Computed values

| Formula | Symmetry | Case | Method | Remark | EA [eV] | experiment |
|---|---|---|---|---|---|---|
| orthorhombic antimony(III) selenide (Sb2Se3) | Pnma, #62 | 2D form, 2-layer slab | PBE+D3(BJ) | - | 4.23 | Sb2Se3 (Pnma): electron affinity = 4.15 eV |
| VCrBr3Cl3 | - | sheet | PBEsol | doubtful | 5.55 | - |
| monoclinic ordered AlP0.25As0.25Sb0.5(010) surface | Cm, #8 | film thickness 6.2 Å | HSE06 | doubtful: the step to a band edge, which was taken from another method's bands, may not hold here | 4.81 | - |
| SiO2 | - | (0001) film, about 7 Å thick, with Se for the outermost O | PBEsol | - | 4.12 | - |
| MgPbO2 | P4/nmm | (100) surface, 9.6 Å film | PBEsol+D3(BJ) | - | 3.37 | - |
| trigonal ordered GaP0.5Sb0.5(11-20) surface | P3m1, #156 | film thickness 8.1 Å | LDA | - | 4.07 | - |
| AlN | Fm-3m | (001) surface, 4.0 Å film | PBE0@PBE | - | 1.33 | AlN (P63mc): electron affinity = 1.9 eV |
| HfTiO4 | C2/m | (001) surface, 6.5 Å film | PBE | - | 4.70 | - |